A (101)-oriented surface of tetragonal Sm2O2Te (#139) (3.8 Å film) was studied in r2SCAN meta-GGA, where its ionization energy equals 3.68 eV.
Within r2SCAN meta-GGA, a neutral As vacancy (next to 3 Al and 1 Ga) in GaAl2As3 (P3m1) (under +1% of biaxial strain in the (0001) plane ({111} on the underlying cubic axes), 54-atom cell, from the pure elements) (remark: doubtful: it includes the strain energy of another functional's geometry) is found to have a formation energy of 4.45 eV.